[r2SCAN] HoPtAl2 (space group #63): volume per atom = 18.7 A^3/atom
[r2SCAN] In3ZrSn3O12 (space group R3): bulk modulus B0 = 170 GPa